A-type La₂O₃, nearest-neighbor Hf_La–Zr_La pair, net charge 0, at the O lattice position having 4 La atoms 2.37 to 2.45 Å away by r²SCAN (remark: such values missed their lab check) => initial-state chemical shift of the oxygen 1s binding energy for one atom 4.0 Å from the centre of the defect, referenced to the perfect lattice 0.40 eV, initial-state chemical shift of the oxygen 1s binding energy for one atom 4.4 Å from the centre of the defect, referenced to the perfect lattice 0.34 eV
dissociation of adsorbed SiH₂Cl₂ into SiH₂Cl* and Cl* on Si-terminated CoSi₂(111) bearing 3.6 CO per nm², 1.12 nm² surface supercell by harmonic transition-state theory on RPBE//rev-vdW-DF2 => log10 of the reverse reaction rate per site in s⁻¹ at unit coverages and 300 °C 2.4, decadic logarithm of the reactive sticking coefficient at 300 °C in the absence of blocking by the layer -15.8
fluorinated monoclinic HfO2(001), with 7.6 bridging F per nm², surface Hf atom (bonded to 4 O and 2 F, and to N of the adsorbate; 0.9 Å below the adsorbate-free surface's top heavy atom) beside intact adsorbed SiMe3(NMe2), coverage 0.95 per nm² by PBEsol ΔSCF on r²SCAN+rVV10 geometries (remark: its lab check passed, but had no case like this; one of several forms of this termination; the surface is metastable, as it has a lower form; its calibration, in a metal, may not carry over; less sure for a transition metal in a compound) => Hf 4f7/2 binding energy (referenced to the vacuum level of the adsorbate-free surface, calibrated to one measured line) 22.23 eV
(101) face of alpha-cristobalite SiO₂ carrying 4.9 hydroxyls per square nanometre as single silanols, surface O atom (bonded to H and Si, and to Ta of the adsorbate; donating an H bond to O; 0.1 Å above the adsorbate-free surface's top heavy atom) beside intact adsorbed TaI5, surface coverage 0.61 nm⁻² by r²SCAN on r²SCAN+rVV10 geometries => ground-state q_Bader(O) -1.49 e, final-state partial charge on O from Bader analysis, including the charge of the core hole -0.95 e
OH-terminated m-ZrO₂(-111) (4.5 bridging OH nm⁻²), C atom (bonded to H and 2 C; one of 3 alike) of intact adsorbed ZrCp(NMe2)3, surface coverage 0.75 nm⁻² by PBEsol ΔSCF on r²SCAN+rVV10 geometries (remark: not checked against measurements; partly dissociated, with a bond stretched by over 18%; a bond of the surface opens) => C 1s binding energy shift with respect to C bonded to H, 2 C and Zr in the free CpZr(NMe2)3 molecule -1.56 eV
amorphous In-Zn oxide (In:Zn = 2:1), Zn atom (bonded to 4 O; 3.89 Å from the defect) at interstitial H (charge -1; as H on metal; nearest metals In at 1.9 Å, In at 1.9 Å, In at 2.5 Å, In at 3.1 Å and In at 3.4 Å) by HSE06 on r²SCAN geometries (remark: such values missed their lab check; a learned potential made the glass; the structure isn't a minimum in HSE06; usually not the lowest form at this charge; includes a lasting rearrangement of the glass) => nuclear quadrupole coupling constant C_Q of ⁶⁷Zn -24.1 MHz
diamond-cubic Ge in Fd-3m, nearest-neighbor S_Ge–S_Ge pair, energetically preferred configuration in each charge state by DD-r²SCAN => algebraically smallest eigenvalue of P_ij, the elastic dipole tensor, in the +2 charge state with E_F at the valence-band edge (positive if the crystal expands) -3.4 eV, intermediate principal value of the force dipole tensor (elastic dipole, positive for dilation of the crystal) in the +2 charge state, E_F at the valence band top -3.4 eV, largest elastic dipole eigenvalue at charge +2, Fermi energy at the valence-band maximum (positive if the lattice expands) 14.6 eV
amorphous indium gallium zinc oxide with an atomic ratio of In:Ga:Zn = 1:4:1, O atom (bonded to 2 In and 1 Ga at 1.83 to 2.11 Å), quenched, defect-free, sample ID 6 by r²SCAN with semicore states (remark: such values missed their lab check; a learned potential made the glass) => ¹⁷O quadrupolar coupling constant C_Q 4.69 MHz